When interstitial H in amorphous In-Zn oxide (In:Zn = 2:1) (mean over sites, Fermi level at the conduction band minimum, against ½H2) is calculated with r2SCAN (remark: a learned potential made the glass; not checked against measurements; some of its traps are shallow in r2SCAN, and may ionise in a larger cell), the defect formation energy, q = -1 is 0.94 eV and the energy of formation at charge -1, taking only the hydride form for charge -1 is 1.50 eV.

When the oxygen interstitial paired with the hydrogen interstitial (O$_{\mathrm{i}}$–H$_{\mathrm{i}}$) in c-silicon (charge 0, spin 1/2, about Cs symmetry, nucleus: O with 2 Si at 1.62 to 1.65 Å, part of the defect, 2.99 Å from the atom with the most spin) is calculated with PBEsol on HSE06 geometries (remark: this charge is never the stable one; probably depends on the cell's size), the ¹⁷O isotropic hyperfine coupling constant is -6.73 MHz, the ¹⁷O axial hyperfine parameter b with A∥ = a + 2b is -0.09 MHz, the C$_Q$(¹⁷O) is -4.32 MHz and the local spin population from Voronoi analysis is 0.011 electrons.

We ran r2SCAN on lattice diffusion of Se in fcc Ag (remark: this method missed its lab check) and found that its energy barrier for migration of the pair formed by Se on an Ag site and an Ag vacancy is 0.61 eV.

We ran B2GP-PLYP-D3(BJ)//ωB97X-D3(BJ) on the gas-phase ion-pair formation e⁻ + MoO2(NEt2) → MoO(NEt2)⁺ (rearranged) + O⁻ + e⁻ (remark: not checked against measurements) and found that its thermochemical onset at 0 K is 12.09 eV.

When the 108 O atoms in amorphous Ga2O3 (defect-free, quenched sample 4) is calculated with HSE06 on r2SCAN geometries (remark: such values missed their lab check; a learned potential made the glass), the ¹⁷O C_Q magnitude averaged over all sites is 5.33 MHz, the average magnitude of C_Q(¹⁷O) for the 97 O atoms bonded to 3 metals is 5.59 MHz and the average magnitude of C_Q(¹⁷O) for the 9 O atoms bonded to 4 metals is 2.63 MHz.

We ran B2GP-PLYP-D3(BJ)//ωB97X-D3(BJ) on the gas-phase dissociation Si(allyl)Me3 → SiMe3 + allyl (remark: not checked against measurements) and found that its ΔE$_{diss}$(0 K) is 3.24 eV.

When an isolated pair of neutral Ca and Rb atoms (lowest electronic state found) is calculated with scalar-relativistic r2SCAN, the HOMO eigenvalue at an interatomic distance of 2 Å is -1.72 eV, the HOMO eigenvalue at an interatomic distance of 2.2 Å is -2.09 eV, the HOMO eigenvalue at an interatomic distance of 2.4 Å is -2.26 eV, the HOMO eigenvalue at an interatomic distance of 2.6 Å is -2.27 eV, the HOMO eigenvalue at an interatomic distance of 2.8 Å is -2.20 eV and the HOMO eigenvalue at an interatomic distance of 3 Å is -2.10 eV.

We ran BEEF-vdW on rev-vdW-DF2 geometries on an ordered monolayer of the carboxylic acid C7H6O2 (R-COOH → RCOO* + ½ H2, R = phenyl) on pristine (0001) facet of Co (molecular coverage 4.76 nm⁻², 2 per periodic cell) (remark: this kind of calculation missed its lab check; such changes were mostly too negative) and found that its Φ$_{coated}$ − Φ$_{uncoated}$ is -1.62 eV.

When an O atom (neighbours In at 2.09 Å (which has 6 O), In at 2.09 Å (4 O), In at 2.10 Å (6 O); 2.4 Å from the defect) at interstitial H (charge -1; as H on metal; nearest metals Ga at 1.7 Å, Ga at 1.8 Å, In at 2.7 Å, Zn at 3.0 Å and Ga at 3.3 Å) in amorphous In-Ga-Zn oxide (In:Ga:Zn = 2:1:2) is calculated with r2SCAN (remark: not checked against measurements; a learned potential made the glass; usually not the lowest form at this charge; without the cell's charged background, about 0.2 eV higher per unit of positive charge; with the core hole its sign may differ), the ΔE$_B$(O 1s, initial state) with respect to the pristine-film O average is -0.70 eV and the O 1s BE shift (initial state only, same atom, defective minus pristine) is -0.77 eV.

We ran r2SCAN on an O atom (neighbours Ga at 1.85 Å (which has 4 O), In at 2.12 Å (5 O), In at 2.19 Å (4 O); 3.22 Å from the defect) at an O vacancy (charge +1; the missing O was bonded to 1 In and 3 Zn; nearest metals Zn at 1.9 Å, Zn at 2.0 Å, In at 2.2 Å, Zn at 2.4 Å and Ga at 3.4 Å) in am-InGaZnO$_4$ (remark: a learned potential made the glass; it may ionize in a larger cell; this form is never the stable one in HSE06) and found that its integrated s spin density within the atom's PAW sphere is 0.011 electrons and its p-orbital spin population in the atom's PAW sphere is 0.037 electrons.

We ran HSE06 on V_OH defect (one H inside an O vacancy) in a-In-Ga-Zn-O with In:Ga:Zn = 2:1:3 (site-averaged) (remark: a learned potential made the glass; not checked against measurements; in r2SCAN it would probably ionise first at some sites) and found that its lowest barrier for a single H hop between metal atoms, charge state +1 is 1.75 eV and its minimum one-step migration barrier of H from a metal cation to a lattice oxygen, giving OH, in the +1 charge state is 1.29 eV.

When about 5 Å of melt-quenched TaN sandwiched between fcc Cu(111) contacts (lowest-energy of 3 small samples, listed bottom to top, close-packed rows parallel, both leads aligned) is calculated with r2SCAN + Landauer transport (remark: this method missed its lab check on sharp joins of pure metals; a learned potential made the glass; the film has reacted with the leads), the resistance–area product (RA) is 2.07 fΩ m², the average probability of electron reflection is 69.8 % and the Landauer conductance per unit area is 0.3372 ×10¹⁵ S/m².

When the gas-phase reaction Si(vinyl)(OMe)3 → Si(OMe)3 + vinyl is calculated with a collision-limit estimate on CCSD(T)//PBE0-D3(BJ) (remark: not checked against measurements), the log10 k$_∞$ (s⁻¹), upper bound, 200 °C is -28.9, the log10 k$_∞$ (s⁻¹), upper bound, 300 °C is -20.5 and the log10 k$_∞$ (s⁻¹), upper bound, 400 °C is -14.6.

When an initially adsorbate-free β-Si$_3$N$_4$(0001) surface in a rearranged configuration, with N atoms replaced at an areal density of 0.7 nm⁻², each by 3 F (1.50 nm² surface cell) is calculated with r2SCAN+rVV10 (remark: a rebuilt layer, which a real surface needn't reach; from a provisional projection), the pre-modification mean ICOHP of the back bonds to N that survive, at surface Si that becomes bonded to 1 added F is -7.76 eV and the final-state average ICOHP of the unbroken back bonds to N of surface Si atoms having 1 added F neighbours is -8.07 eV.

We ran r2SCAN ΔSCF on r2SCAN+rVV10 geometries on a C atom (in C6H7; bonded to H and 2 C, and to Ti of the surface; one of 4 alike) of reacted Pt(MeCp)Me3 (split into C3H9Pt (on Si and Ti) and C6H7 (on Ti)) on bare C54-phase TiSi$_2$(001) (θ = 0.64 nm⁻²) (remark: its lab check passed, but had no case like this; the thin slab distorts; the surface is metastable, as it has a lower form; other products may be lower) and found that its C 1s BE (vs. E$_F$, one-point calibration to experiment) is 284.41 eV.

We ran RPBE//rev-vdW-DF2 on the reaction RuF* → Ru* + F* on Ru(0001) precovered with 5.9 I per nm² (1.02 nm² cell) (remark: the barrier may be too high, as the path starts above the reactants' lowest state) and found that its E$_a$ from the adsorbed reactant is 0.49 eV, its reverse E$_a$ relative to isolated adsorbed products is 0.53 eV and its change in apparent activation energy relative to the clean surface, both measured from the gas phase is 0.31 eV.

When CO2 adsorbed on Si-terminated TaSi2(10-12) is calculated with r2SCAN+rVV10//rev-vdW-DF2 (remark: the same calculation in rev-vdW-DF2 missed its lab check on binding energies; the surface itself rearranges; some starts fell apart, so it may be short-lived), the Gibbs free energy change on adsorption (harmonic) at 200 °C and 10 Pa is 0.42 eV, the Gibbs free energy change on adsorption (harmonic) at 300 °C and 10 Pa is 0.68 eV and the Gibbs free energy change on adsorption (harmonic) at 400 °C and 10 Pa is 0.93 eV.

We ran r2SCAN+rVV10 on CH$_3$I on α-cristobalite SiO$_2$(101) with 4.9 single silanols per nm² (associative (non-dissociative) adsorption at 0.61 nm⁻²) and found that its q$_{ads}$ (Bader, net) is 0.04 e and its vacuum level shift ΔE$_{vac}$ due to adsorption is -0.13 eV.

We ran rev-vdW-DF2 on an adlayer of iPr-dad on Co/Si-terminated CoSi2(110) (1.62 nm² cell, iPr-dad: 1,4-diisopropyl-1,4-diazabutadiene) and found that its eΦ at an adsorbate coverage of 0.6 per nm² is 4.16 eV, its mean net charge per adsorbate from Bader analysis, coverage 0.6 per nm² is -1.41 e, its eΦ at an adsorbate coverage of 1.2 per nm² is 3.57 eV, its mean net charge per adsorbate from Bader analysis, coverage 1.2 per nm² is -1.83 e, its eΦ at an adsorbate coverage of 1.9 per nm² is 3.12 eV and its mean net charge per adsorbate from Bader analysis, coverage 1.9 per nm² is -1.37 e.

We ran r2SCAN-D4//ωB97X-D3(BJ) on gaseous Rh(CO)4 (name: tetracarbonylrhodium) (remark: not checked against measurements) and found that its ionization energy without geometry relaxation is 7.73 eV, its IE_ad is 6.99 eV, its EA_vert is 2.15 eV, its electron affinity (adiabatic) is 2.91 eV and its vertical detachment energy (VDE) of the anion is 3.61 eV.

We ran ωB97M-V//ωB97X-D3(BJ) on the gas-phase dissociative ionization e⁻ + LaH2(NH2) → LaH(NH2) + H⁺ + 2 e⁻ (remark: not checked against measurements) and found that its thermochemical onset at 0 K is 16.50 eV.

When cleavage of hydrogen from surface-bound CHNH, with HCN and H both staying adsorbed, on Mo$_5$Si$_3$(110) terminated by silicon is calculated with RPBE//rev-vdW-DF2, the E$_a$ from the adsorbed reactant is 1.33 eV.

When the gas-phase protolysis SiH2Cl2 + HN(CH3)2 → SiHCl2N(CH3)2 + H2 is calculated with ωB97X-D3(BJ), the Δ$_r$S(298 K, 1 bar) is -38.0 J/(mol K) and the ZPE correction to ΔH$_{rxn}$ is -19.7 kJ/mol.

We ran DD-RSH-CAM on Br on O's site in B-Ta2O5 [C2/c] (on the 4e site with 2 Ta neighbours at a mean 1.91 Å) (remark: this method missed its lab check) and found that its (+3/+1) CTL above the VBM is 1.65 eV, its (+3/+1) CTL below the CBM is 4.00 eV, its (+1/0) CTL above the VBM is 5.15 eV and its (+1/0) CTL below the CBM is 0.50 eV.

We ran CCSD(T)//ωB97X-D3(BJ) on the gas-phase dipolar dissociation e⁻ + Ga(CF$_3$) → Ga⁺ + CF$_3$⁻ + e⁻ (remark: not checked against measurements) and found that its thermochemical onset at 0 K is 7.01 eV.

We ran LAK on r2SCAN geometries on Ge (Fd-3m) doped with 0.781 at.% substitutional Sb (3.4×10²⁰ cm⁻³) (periodically repeated neutral dopants, lattice constants fixed at the undoped r2SCAN values, no SOC, L-point conduction band edge) (remark: the same calculation in HSE06 missed its lab check) and found that its optical bandgap increase with E$_F$ raised rigidly in the undoped host bands to give the same electron count is 0.260 eV, its optical effective mass of the undoped host in the rigid-band approximation at the same electron concentration is 0.158 m_e and its unscreened plasma energy of the undoped host in the rigid-band approximation at the same electron concentration is 1.72 eV.

We ran ωB97X-D3(BJ) on gaseous ZrCl4(PH3) (name: tetrachloro(phosphine)zirconium) and found that its largest chlorine–zirconium–phosphorus bond angle is 179 deg.

When the oxygen vacancy after addition of 2 H in the near-interface region of Al$_2$O$_3$ (amorphous) on In$_2$O$_3$(001) (bixbyite) (5.2 Å into the a-Al$_2$O$_3$ from interface 1) is calculated with TASK (remark: one site in one model; one charge is only metastable; the same calculation in HSE06 missed its lab check), the +2/0 transition level above the VBM of bixbyite In$_2$O$_3$ is 3.13 eV.

We ran r2SCAN on the polar Pca2₁ phase of HfO$_2$ with 3.12 cat.% Ba and compensating vacancies on 1.56% of O sites ((111)-oriented film at -3% biaxial strain, single Hf$_{31}$BaO$_{63}$ special quasirandom structure) (remark: not checked against measurements) and found that its cell length a is 5.199 Å, its b lattice parameter is 4.980 Å and its unit-cell edge c is 5.034 Å.

We ran HSE06 on r2SCAN+rVV10 geometries on Te-doped polar orthorhombic HfO$_2$ (Pca2₁) with Te on 3.12% of cation sites (fully relaxed Hf$_{31}$TeO$_{64}$ supercell, one special quasi-random structure) (remark: not checked against measurements) and found that its calculated bandgap (counting any defect levels) is 4.89 eV.

When the hydrogen interstitial (H$_{\mathrm{i}}$) in zinc-blende boron phosphide is calculated with r2SCAN (remark: this charge state isn't settled), the QTAIM charge of the H atom with the defect in the +1 charge state is -0.51 e and the QTAIM charge of the H atom with the defect in the -1 charge state is -0.35 e.

We ran rev-vdW-DF2 on the loss of one H atom from adsorbed CH$_2$CHC to the Ir(111) surface, leaving CHCHC* and H* and found that its d$_{TS}$(C-H), breaking bond is 1.46 Å, its transition-state imaginary-mode wavenumber with immobile slab atoms, sign dropped is 746 cm-1, its q$_{Bader}$(ads) at the TS is -0.41 e and its ΔZPE‡ (forward) is -0.14 eV.